low-density amorphous InGaZnO4 (4.75 g/cm³), O atom (bonded to 1 In, 1 Ga and 1 Zn; 3.97 Å from the defect) at an O vacancy holding one H (charge +1; as H on metal; the missing O was bonded to 1 In, 1 Ga and 1 Zn; nearest metals In at 2.0 Å, Zn at 2.0 Å, Ga at 3.4 Å, In at 3.6 Å and Zn at 4.1 Å) / DFT-r2SCAN (remark: such values missed their lab check; a learned potential made the glass) / NQCC C_Q for ¹⁷O: -5.89 MHz / asymmetry parameter of the nuclear quadrupole interaction: 0.34
AsIn4P3 (P-43m, #215), H-on-P substitution, chemically ordered alloy / r2SCAN+rVV10 with HSE06 band edges / zero-phonon line (ZPL) for hole capture at q = +1: 0.67 eV / lattice relaxation energy for hole capture by the +1 charge state: 0.75 eV / avg. phonon energy (h⁺ capture at q = +1): 16 meV / S (Huang–Rhys, lower bound) for h⁺ capture at q = +1: 47.1 / classical hole capture barrier (q = +1): 0.00 eV
amorphous Ga2O3, O atom (neighbours Ga at 1.84 Å (which has 3 O), Ga at 1.94 Å (5 O), Ga at 1.99 Å (6 O); 2.9 Å from the defect) at an O vacancy (charge +1; the missing O was bonded to 3 Ga; nearest metals Ga at 1.6 Å, Ga at 1.9 Å, Ga at 2.3 Å, Ga at 3.0 Å and Ga at 3.7 Å) / LAK on r2SCAN geometries (remark: a learned potential made the glass; this form is never the stable one in HSE06) / Ns↑ − Ns↓ in the atom's PAW sphere: 0.005 electrons / p-electron spin moment of the atom within its PAW sphere: 0.054 electrons
the gas-phase dissociative ionization e⁻ + HOF → OH⁺ + F + 2 e⁻ / r2SCAN-D4//ωB97X-D3(BJ) (remark: not checked against measurements) / 0 K thermochemical limit for the reaction: 14.99 eV
gaseous ZrF3, name: zirconium trifluoride / ωB97X-D3(BJ) / harmonic frequency ω_1 (of 6 modes, lowest first): 54 cm^-1 / harmonic frequency ω_2 (of 6 modes, lowest first): 155 cm^-1 / harmonic frequency ω_3 (of 6 modes, lowest first): 158 cm^-1 / harmonic frequency ω_4 (of 6 modes, lowest first): 633 cm^-1 / harmonic frequency ω_5 (of 6 modes, lowest first): 666 cm^-1 / harmonic frequency ω_6 (of 6 modes, lowest first): 667 cm^-1
magnesium at the coincidence-lattice interface of molybdenum (110) with the titanium-terminated (111) face of TiN, solute replacing the most compressed Mo atom, one per 0.98 nm², 14:13 surface-cell coincidence, 0.8° rotation, strain on TiN 0.2% and -2.7% / DFT-r2SCAN (remark: not checked against measurements; an idealized interface, with no sites tried inside the TiN) / segregation energy ΔE_seg from a bulk Mo substitutional site (negative if bound): 0.30 eV
amorphous Al2O3 surface at a coverage of 7.2 OH per nm², C atom (in a molecule with no bond to the surface; bonded to 2 C and S) of intact adsorbed PhSH, surface coverage 0.90 nm⁻² / r2SCAN+rVV10 (remark: one small patch, and a learned potential made the glass; the surface is metastable, as it has a lower form) / min. C-C bond distance: 1.39 Å / length of the longest carbon–carbon bond: 1.40 Å / C–S bond length: 1.78 Å / vertical offset Δz from the highest non-H atom of the pre-adsorption surface: 0.8 Å
Cu2O(100) surface bearing 5.6 bridging OH groups per nm², representing the native oxide of copper, reaction Ru(tmm)(CO)3 → Ru(tmm)(CO)2* + CO (Ru(tmm)(CO)3 = tricarbonyl(trimethylenemethane)ruthenium) at a full inhibitor layer of (dimethylamino)trimethylsilane (bound by SiMe3(NMe2) + H* → SiC3H9* + C2H7N; 2.8 per nm²), less one molecule per cell,, in-plane cell area 1.43 nm², pressure of the gas 10 Pa / transition-state theory on HSE06-D3(BJ)//r2SCAN+rVV10 (remark: not checked against measurements; with estimated vibrations) / activation energy of the reaction from the adsorbed state, from the local Arrhenius slope at 250 °C: 2.26 eV / log10 of the rate constant from the adsorbed state in s⁻¹ at 250 °C: -9.9 / log10(k_rev/s⁻¹) at 250 °C: 8.2 / base-10 logarithm of the reactive sticking coefficient, 250 °C: -20.7
Au2Be (I4/mmm, #139), (100) single crystal, transport along [010], fully diffuse surface scattering (p = 0) / r2SCAN + a Boltzmann size-effect model (remark: not checked against measurements; its bulk resistivity comes from a calculation that missed its lab check) / line resistivity at 295 K (5 nm CD, aspect ratio 1): 24.1 μΩ-cm / line resistivity at 295 K (10 nm CD, aspect ratio 1): 16.3 μΩ-cm / line resistivity at 295 K (20 nm CD, aspect ratio 1): 12.2 μΩ-cm
amorphous 1:2:1 indium-gallium-zinc oxide, O atom (bonded to 1 Ga and 2 Zn; 3.26 Å from the defect) at an O vacancy holding one H (charge -1; as H on metal; the missing O was bonded to 1 Ga and 3 Zn; nearest metals Zn at 1.7 Å, Zn at 1.8 Å, Zn at 2.3 Å, Ga at 2.8 Å and In at 3.5 Å) / DFT-r2SCAN (remark: not checked against measurements; a learned potential made the glass; metals trap two of the electrons, and in HSE06 such forms are almost never as stable as charge +1; without the cell's charged background, about 0.2 eV higher per unit of positive charge; with the core hole its sign may differ) / O 1s XPS binding energy shift (initial-state approximation) referenced to the mean of all O sites in the defect-free film: -0.66 eV / initial-state ΔBE(O 1s) vs. the same atom without the defect: -0.02 eV
clean InP(110) surface, reaction Mg(C5H5)2(g) → MgC5H5* + C5H5* (dissociative adsorption; MgC5H5 goes to the In atom and C5H5 to the P atom) at two top atoms that surface each other across a trough (bare In and bare P), 1.47 nm² surface cell / transition-state theory on ωB97M-V//r2SCAN+rVV10 (remark: r2SCAN+rVV10 missed its lab check on barriers; a lower path may exist) / log10 of the rate coefficient in s⁻¹ for the barrier crossing out of an intermediate at 400 °C: -1.1 / log10 of the rate coefficient in s⁻¹ for the barrier crossing out of an intermediate at 550 °C: 1.3 / log10 of the rate coefficient in s⁻¹ for the barrier crossing out of an intermediate at 700 °C: 2.9
bare cubic TaN(100), distorted, reaction Ru(dmpd)2 → C14H21Ru* + H* (by C-H scission, on the surface's metal atoms; Ru(dmpd)2 = bis(2,4-dimethylpentadienyl)ruthenium), 1.54 nm² supercell / rev-vdW-DF2//r2SCAN+rVV10 (remark: not checked against measurements; its electronic state is in doubt; other bonds change too; the ideal slab's distortion is peculiar to this cell) / E(adsorbed products) − E(separated reactants): -4.22 eV
amorphous 1:4:1 indium-gallium-zinc oxide, hydroxyl's O at interstitial H (charge -1; with two electrons trapped on metals) / LAK ΔSCF on r2SCAN geometries (remark: a learned potential made the glass; some sites may ionize in a larger cell; some sites include a lasting rearrangement of the glass; most sites are probably less stable than at charge +1) / 1σ spread of the O 1s core-level binding-energy shift over 8 sites: 0.52 eV
Al5Mo (R-3c) / DFT-PBEsol (remark: not checked against measurements) / electron-phonon coupling parameter: 0.301 / λtr (∥ a): 0.298 / λtr,c: 0.337 / Allen-Dynes logarithmic average phonon frequency: 26.8 meV
gas-phase reaction Si(NHMe)4 → SiH(NHMe)3 + HN=CH2 / r2SCAN-D4//PBE0-D3(BJ) (remark: not checked against measurements) / HTS − H_reactants at 298 K, single step: 313.6 kJ mol⁻¹
amorphous WO3 with 4.1 OH per nm² (a model of tungsten's native oxide), reaction O-H* + Ru(tmm)(CO)3 → O-Ru(CO)3(tmm·H)* (Ru(tmm)(CO)3 = tricarbonyl(trimethylenemethane)ruthenium) at a full inhibitor layer of acetic acid (bound by AcOH + OH* → C2H3O2* + H2O; 3.4 per nm²), less one molecule per cell,, 1.46 nm² cell, gas at 10 Pa / transition-state theory on rev-vdW-DF2//r2SCAN+rVV10 (remark: not checked against measurements; from a constrained structure, not a true saddle; one patch of a glass that a learned potential made; with estimated vibrations) / activation energy of the reaction from the adsorbed state, from the local Arrhenius slope at 250 °C: 0.92 eV / log10 of the rate constant from the adsorbed state in s⁻¹ at 250 °C: 4.1 / log10(k_rev/s⁻¹) at 250 °C: 6.1 / log10 of the site-normalised forward rate (s⁻¹) at 250 °C, reverse step neglected: -4.1
neutral Li atom interacting with a neutral Be atom in vacuum, spin-polarized (unrestricted), lowest state found / scalar-relativistic r2SCAN / excess of α over β electrons at an interatomic distance of 0.05 Å: 3 / excess of α over β electrons at an interatomic distance of 0.07 Å: 3 / excess of α over β electrons at an interatomic distance of 0.1 Å: 3 / excess of α over β electrons at an interatomic distance of 0.125 Å: 1 / excess of α over β electrons at an interatomic distance of 0.15 Å: 1 / excess of α over β electrons at an interatomic distance of 0.2 Å: 1
AbA–BcB–CaC–BcB stacking configuration of 4-layer WSe2, stacking listed bottom to top, anions in uppercase / HSE06 on r2SCAN+rVV10 geometries (remark: not checked against measurements) / projected weight of the lowest-energy conduction band state on layer 1 from the bottom: 24 % / projected weight of the lowest-energy conduction band state on layer 2 from the bottom: 38 % / projected weight of the lowest-energy conduction band state on layer 3 from the bottom: 26 % / projected weight of the lowest-energy conduction band state on layer 4 from the bottom: 12 %
Si/Ti-terminated (131) surface of C54-structured TiSi2 containing one C-on-Si point defect at a depth of 4.6 Å, a < b < c setting, C relaxes off-site / BEEF-vdW on rescaled rev-vdW-DF2 geometries (remark: the same calculation in rev-vdW-DF2 missed its lab check on pure metals) / substitution energy of C for Si (C referenced to gas-phase CH4 minus 2 H2, Si to solid Si): 4.22 eV
wurtzite ZnO with Hf on 2.08% of the cation sites and compensating vacancies on 2.08% of the cation sites, stress-free, one quasi-random Zn46HfO48 cell, single domain / DFT-PBEsol (remark: the same calculation in r2SCAN+rVV10 missed its lab check; the gap is narrow, which makes responses unsure) / piezoelectric charge constant d33: 14.5 pm/V / piezoelectric charge constant d31: -6.4 pm/V / piezoelectric charge constant d15: -13.1 pm/V / thin-film piezoelectric coefficient d33,f along c, substrate-clamped: 7.61 pm/V
bilayer α-In2Se3 with oppositely polarized layers (tetrahedral sides inward) sliding from AcBbA BcCaB into AcBbA CaAbC registry, biaxial strain ε = -2%, site order: bottom to top, uppercase = anion / optB86b-vdW (remark: not checked against measurements; a layer's own planes slip at some shifts, so it may keep its form only by symmetry; sensitive to the choice of valence shells) / Eb: 18.92 meV/Å^2 / theoretical shear strength for interlayer slip: 293 MPa
monoclinic hafnium oxide, Ta interstitial, net magnetization 1 μB (q = 0), 0 μB (q = -1) / r2SCAN + one-dimensional multiphonon theory with HSE06 coupling (remark: such values missed their lab check badly, and real capture can be far faster) / direct multiphonon electron capture cross-section at 300 K, charge state 0: 2.9e-15 cm²
titanium-doped Hf0.5Zr0.5O2 in the polar Pca2_1 phase, Ti on 6.25% of cation sites, (111) film, -1% biaxial strain, one Hf15Zr15Ti2O64 SQS, lowest-barrier unconstrained switching path found, 32 f.u. / HSE06 on r2SCAN+rVV10 geometries / calculated band gap (at the transition state): 4.74 eV
[Al(C3H7NO2)(OH)(H2O)4]2+ cation in aqueous media, octahedral, singlet, ligand bound by 1 carboxyl O, protonated at amine N; ligand, in any protonation state: L-alaninate / B3LYP-D4/C-PCM with 12 explicit outer waters / average Al–O bond distance for coordinated carboxy groups: 1.886 Å / average Al–O distance to the hydroxo ligands: 1.820 Å / Al–water bond distance (avg.): 1.948 Å / hydrogen-bond number NHB (donor: solute, acceptor: outer waters): 9 / hydrogen-bond number NHB (donor: outer waters, acceptor: solute): 5
V (vanadium) (Im-3m, #229), migration of the N interstitial, N in 4-fold V coordination at the rate-determining saddle point for three-dimensional diffusion / DFT-r2SCAN (remark: run without spin, though r2SCAN would give the crystal moments) / ħω of N (softer of two modes perpendicular to the path, fixed host): 73 meV / higher vibrational energy ħω of N perpendicular to the migration path (host atoms fixed): 73 meV
zinc-blende GaAs (F-43m), O on As's site next to interstitial H, in its lowest form at each charge / DFT-r2SCAN / lowest of the three principal elastic dipole components, charge +2, Fermi level pinned to the VBM (positive = lattice dilation): -0.6 eV / elastic dipole P_mid (intermediate eigenvalue, positive for outward expansion of the crystal), charge +2, EF = VBM: 6.5 eV / elastic dipole tensor, max. principal value (q = +2, EF at VBM, > 0 for expansion): 7.5 eV
neutral C atom interacting with a neutral Cl atom in vacuum, spin-polarized (unrestricted), lowest state found / scalar-relativistic r2SCAN / expectation value of the S² operator with the atoms 1.4 Å apart: 0.76
(10-10) surface of fluorinated wurtzite-type ZnO, 11.9 F atoms/nm², ligand transfer F* + NbCl5 → Cl* + NbFCl4, which hands Cl to a top Zn atom (originally bonded to 4 F and 1 O), 1.34 nm² surface cell / r2SCAN+rVV10 (remark: the surface is metastable, as it has a lower form) / r(Cl-Zn) at the TS, bond formed: 2.34 Å / r(Nb-F) at the TS, bond formed: 1.92 Å / interatomic Nb-Cl distance in the activated complex (bond cleaved by the reaction): 3.25 Å / F-Zn interatomic distance at the saddle point, shorter of two bonds the reaction breaks: 2.90 Å / F-Zn distance at the transition state, a bond that the reaction breaks, longer of two: 3.53 Å / minimum possible magnitude of the TS imaginary frequency: 41 cm^-1
Ba2Ge4Ir4Mg (Cmcm, #63), b is the shortest and c the longest lattice vector / DFT-r2SCAN / unit cell dimension a: 11.134 Å / lattice constant b: 7.136 Å / c-axis lattice parameter: 11.591 Å
monoclinic ZrO2 (P21/c) alloyed with Ti at 6.25% of the metal sites, in-plane lattice fixed to the polar phase's (111) plane at +3% biaxial strain, most stable orientation of this phase, one Zr30Ti2O64 special quasirandom structure / DFT-r2SCAN (remark: not checked against measurements) / short lattice constant of the pseudocubic cell: 4.995 Å / bpc (apc ≤ bpc ≤ cpc): 5.179 Å / longest edge of the pseudocubic cell: 5.348 Å
acetic acid adsorbed on α-quartz SiO2(0001) with 9.7 geminal silanols per nm², coverage 0.70 × 10¹⁴ cm⁻², molecular state / r2SCAN+rVV10 (remark: this method missed its lab check) / adsorbate binding energy Eb (more negative = stronger binding): -0.73 eV
bare Cu(111), reaction Ru(tmm)(CO)3 → Ru(tmm)(CO)2* + CO* (Ru(tmm)(CO)3 = tricarbonyl(trimethylenemethane)ruthenium) at a full inhibitor layer of 2,2,6,6-tetramethyl-3,5-heptanedione (enol) (bound by Hthd → C11H19O2* + ½ H2; 1.3 per nm²), less one molecule per cell,, 1.48 nm² cell / r2SCAN+rVV10 (remark: not checked against measurements; an unconfirmed saddle; the inhibitors move aside, over an unknown barrier) / energy of the transition state with respect to the separated reactants: -0.83 eV / energy barrier with respect to the adsorbed state: 0.42 eV / shift of the transition-state energy by the inhibitor, inhibited less uninhibited surface, each at its best site: -0.08 eV